Simulation summary

crystal; space group; method; remark; formation energy referenced to the C222 phases of K2Ag2ZrS4 and K2Au2ZrS4 [meV atom⁻¹]
K2AgAuZrS4; C222; r2SCAN50; doubtful: it includes the strain energy of another functional's geometry; 0.753